At the r2SCAN meta-GGA level, bismuth molybdenum oxide (BiMo2O7) (P2/c, monoclinic) shows a density of 6.39 g/cm³, an energy above competing phases of 40 meV/atom and a cohesive energy of 5.25 eV/atom. According to HSE06 hybrid DFT, zinc tungsten oxide (Zn3W3O8) (P2_13, cubic) has a calculated least direct gap of 2.23 eV and a calculated band gap with spin-orbit coupling of 2.04 eV. At the r2SCAN meta-GGA level, antiperovskite Mg3AsN shows a calculated band gap of 2.08 eV. At the r2SCAN meta-GGA level, Ta2MoN3 (P-62m) shows a shear modulus of 204 GPa and a Young's modulus of 514 GPa. According to r2SCAN meta-GGA, MnRuIrSn (F-43m) has a shear modulus of 95 GPa and a Young's modulus of 248 GPa. According to HSE06 hybrid DFT, La8FeGa3V4O24 (P-1) has a volume of 12.0 Å³/atom. According to RPA, on RPBE's structures, a (100)-oriented surface of hafnium titanium nitride (HfTi3N4) (Pm-3m, cubic) (sites: 1) has an adsorption energy of H in the RPA of -0.15 eV. According to a hydrogen-like model (on r2SCAN+rVV10's band mass), Al on Sn's site in MgSnSb2 (I-42d) (remark: a hydrogen-like estimate) has a defect's deepest level, from the nearer band edge of 0.02 eV and a Al's acceptor level above the valence-band top of 0.02 eV. According to r2SCAN+rVV10, a (101)-oriented surface of silver cadmium zinc telluride (AgCdZnTe3) (C2/m, monoclinic) has a work function of 5.08 eV. At the r2SCAN meta-GGA level, a (011)-oriented surface of Lu2Mg2Ga2HfGeO12 (Ibca, orthorhombic) shows a surface energy of 1.66 J/m2. At the r2SCAN+rVV10, with faces that a learned potential relaxed and DFT didn't level, luzonite-type Ga3AlAs4 shows a formation energy of a 5 nm particle, from slabs that a learned potential relaxed and DFT didn't of -0.309 eV per atom. According to r2SCAN meta-GGA, molybdenum nitride (Mo3N) (Amm2, orthorhombic) has a net moment of 0.00 μB/atom.